Computed values

According to AM05, Ti substituting for Hf in Hf2Au [I4/mmm] (under -0.75% of biaxial strain in the (001) plane, 1 in 18) (remark: doubtful: it includes the strain energy of another functional's geometry) has a substitution energy of 0.3 eV.